Simulation summary

| Formula | Symmetry | System | Functional | Remark | Result |
|---|---|---|---|---|---|
| NbVSi | Pnma | (001) face, 15.7-Å-thick slab | N12 | - | WF 3.91 eV |
| ZrTi2Ru3 | P4/mmm | - | PET-MAD-S 1.6 (machine-learned potential) | - | C44 54.64 GPa; Hill-averaged Poisson ratio 0.277; polycrystalline longitudinal elastic wave velocity v<sub>l</sub> 5.316 km s⁻¹; aggregate shear-wave velocity V<sub>S</sub> 2.950 km s⁻¹; Debye temperature Θ<sub>D</sub> from the average sound velocity 391.9 K |
| Au<sub>5</sub>In<sub>9</sub>Sn | Cm | Pd replacing Au (Pd<sub>Au</sub>) (site 1 of 5), sublattice concentration 1/15 | MACE-MPA-0 (machine-learned potential) | - | substitution energy E<sub>sub</sub> -0.52 eV |
| CdHg<sub>4</sub>SSe<sub>4</sub> | I-4m2 | - | DFT (PBEsol) | without LO-TO splitting | highest optical phonon frequency at Γ 232 cm-1 |
| TiMnCoGe | F-43m | - | PBEsol+DMFT | - | maximum dynamically screened moment of a d shell in the paramagnetic state 0.086 Bohr magnetons; max. d-shell μ<sub>inst</sub> 1.783 Bohr magnetons |
| Ti3AlC | R-3m | Br substituting for C, 1 in 7 | HSE03 | - | electronic DOS in a window of about ±0.4 eV centered on the Fermi energy 0.620 states/eV per atom |
| CaAuCuGe<sub>2</sub> | I-4m2 | - | PET-OMAD-S (machine-learned potential) | - | C44 6.73 GPa; Hill-averaged Poisson ratio 0.411; polycrystalline longitudinal elastic wave velocity v<sub>l</sub> 3.551 km s⁻¹; aggregate shear-wave velocity V<sub>S</sub> 1.383 km s⁻¹; Debye temperature Θ<sub>D</sub> from the average sound velocity 176.5 K |
| Cs<sub>2</sub>Pt<sub>3</sub>Te<sub>4</sub> | Fmmm | - | r2SCAN meta-GGA | - | calculated E<sub>gap</sub> 1.23 eV |
| BaS<sub>6</sub> | C2/c | - | r2SCAN meta-GGA | - | avg. distance from Ba to its 8 NNs 3.304 Å |
| Nb<sub>8</sub>Sn<sub>3</sub>AuC<sub>4</sub> | Imm2 | - | HSE06 hybrid DFT | - | V/N 15.4 Å³/atom |
| GdO2 | C2/m | (010) surface, 7.8 Å film | HSE06 hybrid DFT | - | largest on-site spin moment 6.914 Bohr magnetons |
| Nb<sub>4</sub>Ru | P-1 | neutral H interstitial (H<sub>i</sub>), calculated in a cell of 35 atoms | HISS | - | electronic DOS in a window of about ±0.4 eV centered on the Fermi energy 0.532 states/eV per atom |
| Hf3Ti2C5 | C2/m | Ta substituting for Ti, 1 in 6 | OFR2 | doubtful: it includes the strain energy of another functional's geometry | substitution energy E<sub>sub</sub> -0.04 eV |
| BaSr<sub>3</sub>Ca<sub>4</sub>Bi<sub>4</sub>S<sub>2</sub> | Amm2 | - | r2SCAN meta-GGA | - | direction-averaged hole mass m<sub>h</sub> (harmonic mean) 0.334 m₀; alloy formation enthalpy from the I4/mmm parent compounds Sr<sub>2</sub>Ca<sub>2</sub>Bi<sub>2</sub>S and Ba<sub>2</sub>Ca<sub>2</sub>Bi<sub>2</sub>S 2.419 meV/atom |
| SrSn2Te3 | Pmc21 | (110) surface, 4.0 Å film | DFT (PBEsol) | - | VBM depth below vacuum 4.96 eV |
| TaIr<sub>7</sub> | Fm-3m | neutral Ta-on-Ir antisite (Ta<sub>Ir</sub>) (next to 10 Ir and 2 Ta), 32-atom supercell, Ir-rich conditions | r2SCAN+SOC | doubtful | energy of formation 1.62 eV |